formula; space group; system; functional; remark; result; measured
GeSi7C8; P3m1; P substituting for Si (site 7 of 7), 4.76% P; r²SCAN; doubtful; theoretical widest gap near the Fermi level 2.257 eV; -
Mg2ZnO3; P-3m1; Au on the Zn site, 1 out of 4; PBEsol; -; "lattice constant a 3.019 Å; lattice constant c 7.476 Å; mean distance from the doped site to its 6 nearest neighbours 2.301 Å; change in volume per atom 4.313 %"; -
LiLa2FeO6; R-3; -; PBEsol+U; -; largest spin moment on one atom 2.802 μB; -
monoclinic GaAlO3(100) surface; -; slab thickness = 17.5 Å; HSE06@PBE; -; ionization potential 8.18 eV; -
ordered Hf0.5Zr0.5SiO4; P2; -; PBEsol; -; mean distance from Si to its 6 nearest neighbours 1.828 Å; -
ordered W0.5Mo0.5Ru3; P-6m2; neutral Ru monovacancy (site 1 of 2), 24-atom cell, μ_i = μ_i(pure element); PBEsol; -; formation energy 2.98 eV; -
ordered W0.5Mo0.5Si2(010) surface; Pmmn; slab thickness = 15.7 Å; LDA; -; density of states within about 0.2 eV of the Fermi level 0.333 states/eV per atom; -
ordered Mg0.25Zn0.75Te; P-43m; neutral Zn-on-Mg antisite defect, 32-atom cell, μ_i = μ_i(pure element); MACE-MPA-0 (machine-learned potential); -; formation energy 0.68 eV; -
rock-salt MgSe; Fm-3m; I substituting for Se, 1 in 27; LAK; -; "theoretical widest gap near the Fermi level 2.536 eV; theoretical gap between filled and empty levels 0.000 eV"; undoped MgSe (zinc blende, F-43m): band gap = 4.05 eV (300 K)
Si4CGe3; R3m; neutral Si monovacancy (site 1 of 4), 32-atom cell, μ_i = μ_i(pure element); LDA; doubtful: it includes the strain energy of another functional's geometry; formation energy 2.28 eV; -
Ga4AlAs5; I-4; (100) surface, 13.5 Å film; PBEsol; -; surface energy 0.99 J/m2; -
beta-zirconium monosilicide(001) surface; -; slab thickness = 5.7 Å; PBE; doubtful; density of states within about 0.2 eV of the Fermi level 0.265 states/eV per atom; -
LuIn3; Pm-3m; Zr on the Lu site, 1 out of 8; LAK; -; density of states within about 0.4 eV of the Fermi level 0.365 states/eV per atom; -
cubic strontium stannate; Pm-3m; -; PBE; -; birefringence (extraordinary less ordinary index) 0.000; -
CdCl2; -; sheet; LDA; -; ionization potential 8.13 eV; -
ordered Zr0.5Ti0.5GeSi; C2; As on the Si site (14-fold site), 1 out of 12; PBEsol; -; density of states within about 0.4 eV of the Fermi level 0.329 states/eV per atom; -